Computed values

At the rev-vdW-DF2 level, orthorhombic AlFeO6Ti2 (space group Pmm2, No. 25) shows a computed bandgap energy of 0.0 eV.